First-principles data

- a-SiO2 with 4.1 OH/nm², reaction O-H* + O-SiHCl2* → (O)2SiHCl* + HCl (later ligand exchange; following O-H* + SiHCl3 → O-SiHCl2* + HCl; the grafted Si is bonded to one O of the surface), 1.45 nm² cell: ωB97M-V//r2SCAN+rVV10 (remark: not checked against measurements; one patch of a glass that a learned potential made) overall reaction energy, products separated 0.26 eV, reaction energy to the adsorbed products, before desorption -0.07 eV, energy required to desorb the gaseous product 0.34 eV
- Langmuir–Hinshelwood step cyclo[C(CH2CH3)CCHCHCH](a) + O(a) → cyclo[C(CHCH3)CCHCHCH](a) + OH(a) over Ru(10-15): optB88-vdW//rev-vdW-DF2 (remark: not checked against measurements) surface reaction energy ΔE, each adsorbate in its own cell 0.09 eV
- clean molybdenum (110) surface, reaction MoO2Cl2 → MoO2Cl* + Cl* at a full inhibitor layer of trimethylamine (bound by NMe3 → C3H8N* + ½ H2; 3.3 per nm²), less one molecule per cell,, 1.54 nm² cell: r2SCAN+rVV10 (remark: not checked against measurements; its electronic state is in doubt) final-state energy with products adsorbed, relative to reactants at infinite separation -4.99 eV
- reaction Rh(EtCp)(cod)* + O* → Rh(cyclo[CH2CH2CHCHCH2CHCHCH])(EtCp)* + OH* on Rh(111), cod: 1,5-cyclooctadiene: RPBE//rev-vdW-DF2 (remark: this method puts whole depositions too far uphill) surface reaction energy ΔE, each adsorbate in its own cell 0.04 eV
- clean copper (111) surface, reaction SiMe(NMe2)3 → C7H20N3Si* + H* (by C-H scission; SiMe(NMe2)3 = tris(dimethylamino)(methyl)silane), 0.88 nm² cell: r2SCAN+rVV10 (remark: not checked against measurements) final-state energy with products adsorbed, relative to reactants at infinite separation -0.56 eV
- the reaction SiClF3* → SiF3* + Cl* on Si-terminated PtSi(011) (axes b < a < c): optB88-vdW//rev-vdW-DF2 (remark: not checked against measurements) surface reaction energy ΔE, each adsorbate in its own cell -1.26 eV
- loss of one H atom from adsorbed CH3CH2CH2CH2 to the Al/Sc-terminated Al3Sc(111) surface, leaving CH3CH2CH2CH* and H*: r2SCAN+rVV10//rev-vdW-DF2 (remark: not checked against measurements) surface reaction energy ΔE, each adsorbate in its own cell -0.37 eV
- amorphous fluorinated silicon oxide (SiOF) with 7 at.% fluorine (simulation cell Si36F8O68), reaction Si-O + NH3 → Si-NH2 + H-O of one molecule with one Si-O bond, mean over 3 typical bonds: r2SCAN+rVV10 (remark: this method missed its lab check on reaction energies; the glass is a bond-switching model) reaction energy relative to the gas-phase molecule and the pristine glass (negative = exothermic) 0.76 eV